{"compound": "LuGa(BO3)2", "space_group": "R-3", "system": "(2-1-16) surface", "method": "r²SCAN", "surface energy [J/m2]": 1.09}
{"compound": "monoclinic AgPtO2", "space_group": "P2/m, No. 10", "system": "(10-2) surface plane", "method": "r²SCAN", "remark": "may be polar", "surface energy [J/m2]": 1.01}
{"compound": "tetragonal MgMnTe2", "space_group": "I-42d, No. 122", "system": "(103) surface plane", "method": "r²SCAN", "surface energy [J/m2]": 0.51}
{"compound": "triclinic Hg2P2O7·2H2O", "space_group": "P-1, No. 2", "system": "(100) surface plane", "method": "r²SCAN+rVV10", "surface energy [J/m2]": 0.49}
{"compound": "orthorhombic MnFeAl12", "space_group": "Amm2, No. 38", "system": "(122) surface plane", "method": "r²SCAN", "surface energy [J/m2]": 1.33}
{"compound": "hexagonal Cs3Sb2I9", "space_group": "P6_3/mmc, No. 194", "system": "(21-30) surface plane", "method": "r²SCAN", "remark": "perhaps lowered by a distortion", "surface energy [J/m2]": 0.08}
{"compound": "monoclinic MnNi3Ga", "space_group": "C2/c, No. 15", "system": "(001) surface plane", "method": "r²SCAN", "surface energy [J/m2]": 1.74}
{"compound": "monoclinic K2TeI6", "space_group": "P2_1/c, No. 14", "system": "(010) surface plane", "method": "r²SCAN+rVV10", "surface energy [J/m2]": 0.18}
{"compound": "monoclinic In2GeI8", "space_group": "C2/m, No. 12", "system": "(311) surface plane", "method": "r²SCAN+rVV10", "surface energy [J/m2]": 0.15}
{"compound": "tetragonal Ti2Cu3", "space_group": "I4/mmm, No. 139", "system": "(001) surface plane", "method": "r²SCAN", "surface energy [J/m2]": 1.99}
{"compound": "Y2MnIr3", "space_group": "P63/mmc", "system": "(10-13) surface", "method": "r²SCAN", "surface energy [J/m2]": 1.88}
{"compound": "hexagonal YCuAl", "space_group": "P-62m, No. 189", "system": "(11-20) surface plane", "method": "r²SCAN", "surface energy [J/m2]": 1.46}
{"compound": "triclinic Na4Fe3AlO8", "space_group": "P1, No. 1", "system": "(010) surface plane", "method": "r²SCAN", "remark": "may be polar", "surface energy [J/m2]": 1.15}
{"compound": "monoclinic Tl3S2", "space_group": "Pm, No. 6", "system": "(201) surface plane", "method": "r²SCAN+rVV10", "surface energy [J/m2]": 0.35}
{"compound": "Tl2MnSnTe4", "space_group": "I-42m", "system": "(100) surface", "method": "r²SCAN+rVV10", "surface energy [J/m2]": 0.32}
{"compound": "monoclinic Ba3Si4P6", "space_group": "P2_1/m, No. 11", "system": "(001) surface plane", "method": "r²SCAN", "surface energy [J/m2]": 0.65}
{"compound": "cubic Y12Ni6Pb", "space_group": "Im-3, No. 204", "system": "(321) surface plane", "method": "r²SCAN", "surface energy [J/m2]": 1.18}
{"compound": "monoclinic YSb3S6", "space_group": "P2_1/m, No. 11", "system": "(100) surface plane", "method": "r²SCAN", "surface energy [J/m2]": 0.15}
{"compound": "MoP", "space_group": "P-6m2", "system": "(10-10) surface", "method": "r²SCAN", "surface energy [J/m2]": 2.29}
{"compound": "Ti6Fe7Al16", "space_group": "Fm-3m", "system": "(331) surface", "method": "r²SCAN", "surface energy [J/m2]": 1.96}
{"compound": "BaLu2Te4", "space_group": "Pnma", "system": "(001) surface", "method": "r²SCAN", "surface energy [J/m2]": 0.53}
{"compound": "orthorhombic BaRh5As3", "space_group": "Cmcm, No. 63", "system": "(001) surface plane", "method": "r²SCAN", "surface energy [J/m2]": 1.22}
{"compound": "hexagonal Ta2MnFe3", "space_group": "P6_3/mmc, No. 194", "system": "(11-20) surface plane", "method": "r²SCAN", "surface energy [J/m2]": 2.76}
{"compound": "half-Heusler ScPtSb", "space_group": "F-43m", "system": "(210) surface", "method": "r²SCAN", "surface energy [J/m2]": 1.46}
{"compound": "monoclinic Rb2InGe4As7", "space_group": "Cm, No. 8", "system": "(40-1) surface plane", "method": "r²SCAN+rVV10", "surface energy [J/m2]": 0.45}
{"compound": "orthorhombic Fe4Ni", "space_group": "Fmmm, No. 69", "system": "(115) surface plane", "method": "r²SCAN", "surface energy [J/m2]": 2.42}
{"compound": "orthorhombic Ni7Ge4", "space_group": "Imm2, No. 44", "system": "(103) surface plane, spin-unpolarized", "method": "r²SCAN", "surface energy [J/m2]": 1.45}
{"compound": "tetragonal MgCdGe2P4", "space_group": "I-4, No. 82", "system": "(211) surface plane", "method": "r²SCAN", "surface energy [J/m2]": 0.86}
{"compound": "cubic MnNi7", "space_group": "Fm-3m, No. 225", "system": "(331) surface plane", "method": "r²SCAN", "surface energy [J/m2]": 2.38}
{"compound": "Ho4AlS2", "space_group": "Cmcm", "system": "(131) surface", "method": "r²SCAN+rVV10", "surface energy [J/m2]": 1.27}
{"compound": "D022 TiAl3", "system": "(101) surface plane", "method": "r²SCAN", "surface energy [J/m2]": 1.88}
{"compound": "triclinic CuMn2Ti3(PO4)6", "space_group": "P1, No. 1", "system": "(-111) surface plane", "method": "r²SCAN", "surface energy [J/m2]": 0.63}